Task: estimate the HSE result for Pr2NiZrO6 in P21/c (remark: 4f moments left out).
Answer: max. abs. magnetic moment per Ni atom (within atomic spheres) 1.72 Bohr magnetons

Q: What does HSE give for BaVTeO6 in P-31c?
A: The max. abs. magnetic moment per V atom (within atomic spheres) is 0.80 Bohr magnetons.